Zr2Fe3Ge (P63/mmc): calculated and measured properties

Lattice constant a
- lab: 5.02 Å (MgZn2 type)
- calculated, DFT-LDA: 4.913 Å
- calculated, DFT (r2SCAN): 5.014 Å
- calculated, DFT (PBE): 5.013 Å

Lattice constant c
- lab: 8.169 Å (MgZn2 type)
- calculated, DFT (PBE): 8.174 Å
- calculated, DFT (r2SCAN): 8.307 Å
- calculated, DFT-LDA: 7.905 Å